Calculated properties

With r²SCAN on r²SCAN+rVV10 geometries, we obtain for a surface Si atom (bonded to 3 Si, and to In of the adsorbate; 0.4 Å below the adsorbate-free surface's top heavy atom; one of 2 alike) beside reacted InCl3 (split into In (on Si) and 3 × Cl (on Si)) on bare Si(100), with buckled dimers (p(2×2)) (coverage 0.85 per nm²) (remark: other products may be lower) a Bader charge on Si in the ground state of -0.19 e and a net Bader charge of the core-ionized silicon atom, core-hole charge included of -1.22 e.
With scalar-relativistic MP2, we obtain for a pair of neutral B and Co atoms in vacuum (unrestricted formalism, lowest electronic state obtained) (remark: unlike r2SCAN's) a number of spin-up minus spin-down electrons with the atoms 1.4 Å apart of 0.00.
Calculations on the gas-phase dissociation GeH3(SiH3) → GeH3 + SiH3 with B2GP-PLYP-D3(BJ)//ωB97X-D3(BJ) (remark: not checked against measurements) yield a BDE(0 K) of 3.11 eV.
With a collision-limit estimate on PBE0-D3(BJ), we obtain for the gas-phase reaction Zr(NH2)(OMe)3 → Zr(OMe)3 + NH2 (remark: not checked against measurements) a log₁₀ of the upper-bound high-pressure-limit rate coefficient in s⁻¹ at 200 °C of -25.0, a log₁₀ of the upper-bound high-pressure-limit rate coefficient in s⁻¹ at 300 °C of -17.4 and a log₁₀ of the upper-bound high-pressure-limit rate coefficient in s⁻¹ at 400 °C of -12.1.